Computed values

bond scission in CNH2* yielding CNH* + H* on Si-terminated HfSi(210) (axes chosen so that b < c < a) by RPBE//rev-vdW-DF2 (remark: not checked against measurements) → ΔE_rxn (species adsorbed separately) 0.37 eV
Al2O3/Al0.25Ga0.75N(0001), O atom (bonded to 3 Al at 1.76 to 1.86 Å; 3.2 Å from the defect's centre; 5.2 Å into the amorphous Al2O3 from the interface at the Ga face (0001) of Al0.25Ga0.75N) at an O vacancy (charge +2; 3.9 Å into the amorphous Al2O3 from the interface at the N face (000-1) of Al0.25Ga0.75N) in a stack by r²SCAN ΔSCF on HSE06 geometries (remark: atoms' shifts narrowly missed their lab check; one small model of the interface; the glass has partly ordered; includes a wider rearrangement of the stack; atoms move off their sites) → change in the same atom's O 1s binding energy on introducing the defect 2.49 eV
abstraction reaction SiH(CH3)3 + H → SiH(CH2)(CH3)2 + H2 in the gas phase by CCSD(T)//ωB97X-D3(BJ) (remark: the same calculation in ωB97M-V missed its lab check on activation energies) → doublet TS enthalpy relative to isolated reactants (T = 298 K) 37.4 kJ mol⁻¹
gas-phase dissociation As(iPr)Cl2 → AsCl2 + iPr by ωB97M-V//ωB97X-D3(BJ) (remark: not checked against measurements) → bond dissociation energy (BDE) at 0 K 2.50 eV